the gas-phase dissociative electron attachment e⁻ + PdOBr → PdO + Br⁻ was studied in r2SCAN-D4//ωB97X-D3(BJ) (remark: not checked against measurements), where its thermochemical threshold energy at 0 K equals -0.28 eV.

the gas-phase ion-pair formation e⁻ + TaH2F2 → TaHF2⁺ + H⁻ + e⁻ was studied in r2SCAN-D4//ωB97X-D3(BJ) (remark: not checked against measurements), where its thermochemical threshold energy at 0 K equals 10.42 eV.

the gas-phase dissociative ionization e⁻ + SiEtF2 → SiF2⁺ + C2H5 + 2 e⁻ was studied in ωB97M-V//ωB97X-D3(BJ) (remark: not checked against measurements), where its thermochemical threshold energy at 0 K equals 12.24 eV.

Within r2SCAN-D4//ωB97X-D3(BJ), the gas-phase dissociative electron attachment e⁻ + In(O)Me → InO + CH3⁻ (remark: not checked against measurements) is found to have a thermochemical threshold energy at 0 K of 2.28 eV.

Within ωB97M-V//ωB97X-D3(BJ), the gas-phase ion-pair formation e⁻ + Sn(tBu)(NMe2)2 → Sn(tBu)(NMe2)⁺ + NMe2⁻ + e⁻ (remark: not checked against measurements) is found to have a thermochemical threshold energy at 0 K of 7.73 eV.

Within PBE0-D3(BJ)//ωB97X-D3(BJ), the process COS(g) + e⁻ → CS(g) + O⁺(g) + 2e⁻ (remark: not checked against measurements) is found to have a thermochemical threshold energy at 0 K of 21.04 eV.

Within ωB97M-V//ωB97X-D3(BJ), the gas-phase dissociative electron attachment e⁻ + Ti(C5Me5)(OMe) → Ti(C5Me5) + OCH3⁻ (remark: not checked against measurements; a ground state's spin is unsure) is found to have a thermochemical threshold energy at 0 K of 3.52 eV.

the gas-phase dissociative electron attachment e⁻ + c-C6H12 → C6H11⁻ (SMILES [CH]1CCCCC1) + H (parent molecule: cyclohexane) was studied in CCSD(T)//ωB97X-D3(BJ) (remark: not checked against measurements), where its thermochemical threshold energy at 0 K equals 4.14 eV.

the gas-phase dissociative electron attachment e⁻ + Rh(MeCp)(cod) → Rh(cod) + MeCp⁻ (cod: 1,5-cyclooctadiene) was studied in PBE0-D3(BJ)//ωB97X-D3(BJ) (remark: not checked against measurements), where its thermochemical threshold energy at 0 K equals 2.29 eV.

the gas-phase dissociative electron attachment e⁻ + SiEt2 → SiEt + C2H5⁻ was studied in PBE0-D3(BJ)//ωB97X-D3(BJ) (remark: not checked against measurements), where its thermochemical threshold energy at 0 K equals 3.24 eV.

the electron-induced dipolar dissociation of gaseous C<sub>2</sub>HF into H⁻ and C<sub>2</sub>F⁺ (parent molecule: fluoroacetylene) was studied in ωB97M-V//ωB97X-D3(BJ) (remark: not checked against measurements), where its thermochemical threshold energy at 0 K equals 15.92 eV.

the gas-phase dissociative ionization e⁻ + AlMe3(OMe2) → AlMe3⁺ + Me2O + 2 e⁻ was studied in ωB97M-V//ωB97X-D3(BJ) (remark: not checked against measurements), where its thermochemical threshold energy at 0 K equals 9.73 eV.

the gas-phase dissociative ionization e⁻ + Ni(CO)(PMe3) → Ni(CO)⁺ + PMe3 + 2 e⁻ was studied in ωB97M-V//ωB97X-D3(BJ) (remark: not checked against measurements; far from the other functionals; the double hybrid and the other functionals disagree), where its thermochemical threshold energy at 0 K equals 8.92 eV.

the gas-phase ion-pair formation e⁻ + SiMe2(nPr) → SiMe2⁻ + nPr⁺ (rearranged) + e⁻ was studied in r2SCAN-D4//ωB97X-D3(BJ) (remark: not checked against measurements), where its thermochemical threshold energy at 0 K equals 9.20 eV.

Within ωB97M-V//ωB97X-D3(BJ), the gas-phase EI fragmentation GaCl(NH<sub>2</sub>) + e⁻ → [Ga(NH<sub>2</sub>)]⁺ + Cl + 2e⁻ (remark: not checked against measurements) is found to have a thermochemical threshold energy at 0 K of 10.88 eV.

the gas-phase dissociative electron attachment e⁻ + SiCl3(NHMe) → SiCl3⁻ + NHMe was studied in CCSD(T)//ωB97X-D3(BJ) (remark: not checked against measurements), where its thermochemical threshold energy at 0 K equals 1.59 eV.

electron-attachment-induced CO loss from gas-phase Mo(CO)(PF3) giving Mo(PF3)⁻ was studied in ωB97M-V//ωB97X-D3(BJ) (remark: not checked against measurements; a ground state's spin is unsure; spin-contaminated), where its thermochemical threshold energy at 0 K equals 0.67 eV.

Within PBE0-D3(BJ)//ωB97X-D3(BJ), the gas-phase dissociative ionization e⁻ + MnCl(CO) → Mn(CO) + Cl⁺ + 2 e⁻ (remark: not checked against measurements; a ligand is only loosely held, with no true bond) is found to have a thermochemical threshold energy at 0 K of 17.45 eV.

Within r2SCAN-D4//ωB97X-D3(BJ), the gas-phase dissociative ionization e⁻ + CoCl2(py) → CoCl2 + pyridine⁺ + 2 e⁻ (py: pyridine) (remark: not checked against measurements) is found to have a thermochemical threshold energy at 0 K of 10.14 eV.

Within r2SCAN-D4//ωB97X-D3(BJ), the reaction ZrHCl<sub>2</sub>(g) + e⁻ → ZrCl<sub>2</sub>(g) + H⁻(g) (remark: not checked against measurements) is found to have a thermochemical threshold energy at 0 K of 2.32 eV.

Within B2GP-PLYP-D3(BJ)//ωB97X-D3(BJ), the gas-phase dissociative electron attachment e⁻ + WO2(NH2)2 → WO2(NH2)⁻ + NH2 (remark: not checked against measurements) is found to have a thermochemical threshold energy at 0 K of 2.58 eV.

Within PBE0-D3(BJ)//ωB97X-D3(BJ), the gas-phase electron-impact dissociative ionization (CF<sub>3</sub>)<sub>2</sub>CO + e⁻ → CF<sub>3</sub>⁺ + CF<sub>3</sub>CO + 2e⁻ (parent molecule: hexafluoroacetone) is found to have a thermochemical threshold energy at 0 K of 12.42 eV.

the AlH<sub>2</sub>⁻ + OH channel of dissociative attachment to AlH<sub>2</sub>(OH) in the gas phase was studied in r2SCAN-D4//ωB97X-D3(BJ) (remark: not checked against measurements), where its thermochemical threshold energy at 0 K equals 4.41 eV.

the gas-phase dissociative ionization e⁻ + SiMe2(NHMe) → SiMe(NHMe)⁺ + CH3 + 2 e⁻ was studied in ωB97M-V//ωB97X-D3(BJ) (remark: not checked against measurements), where its thermochemical threshold energy at 0 K equals 9.68 eV.

Within r2SCAN-D4//ωB97X-D3(BJ), the gas-phase dissociative electron attachment e⁻ + SiF3(SMe) → SiF2(SMe)⁻ + F (remark: not checked against measurements) is found to have a thermochemical threshold energy at 0 K of 4.70 eV.

the gas-phase ion-pair formation e⁻ + SiH2MeCl → SiH2Cl⁺ + CH3⁻ + e⁻ was studied in ωB97M-V//ωB97X-D3(BJ) (remark: not checked against measurements), where its thermochemical threshold energy at 0 K equals 11.64 eV.

Within ωB97M-V//ωB97X-D3(BJ), the gas-phase dissociative electron attachment e⁻ + B(NMe2)2 → B(NMe2) + NMe2⁻ (remark: not checked against measurements) is found to have a thermochemical threshold energy at 0 K of 2.69 eV.

the gas-phase dissociative electron attachment e⁻ + SiPhCl3 → SiPhCl2⁻ + Cl was studied in ωB97M-V//ωB97X-D3(BJ) (remark: not checked against measurements), where its thermochemical threshold energy at 0 K equals 2.36 eV.

the gas-phase dissociative ionization e⁻ + CH2(SiMe3)2 → (CH3)3SiCHSi(CH3)3⁺ (rearranged) + H + 2 e⁻ (parent molecule: bis(trimethylsilyl)methane) was studied in r2SCAN-D4//ωB97X-D3(BJ) (remark: not checked against measurements), where its thermochemical threshold energy at 0 K equals 10.12 eV.

Within r2SCAN-D4//ωB97X-D3(BJ), the appearance of Cl⁺ from gaseous RhCl2(OH) under electron impact (co-products: RhCl(OH) + 2 e⁻) (remark: not checked against measurements; a ground state's spin is unsure) is found to have a thermochemical threshold energy at 0 K of 15.73 eV.

Within CCSD(T)//ωB97X-D3(BJ), the process VI<sub>4</sub>(g) + e⁻ → VI<sub>3</sub>(g) + I⁺(g) + 2e⁻ (remark: not checked against measurements; some of this molecule's thresholds have a large triples correction; includes a large, rough spin-orbit shift) is found to have a thermochemical threshold energy at 0 K of 12.27 eV.

Within CCSD(T)//ωB97X-D3(BJ), the gas-phase ion-pair formation e⁻ + AlMe(OiPr) → Al(OiPr)⁺ + CH3⁻ + e⁻ (remark: not checked against measurements) is found to have a thermochemical threshold energy at 0 K of 9.87 eV.